Computed values

r²SCAN gives 4H-silicon carbide (uniaxially strained by +3% along [0001], zero transverse strain) a mean electron mass of 0.34 m_e. Experimentally, unstrained SiC (4H, P63mc) has an electron mass of 0.4 m_e (per valley with 3 valleys, used for Richardson constant on (0001)).
PBE+D3(BJ) gives In3GaSe3S (P3m1, #156) a mean electron mass of 0.09 m_e.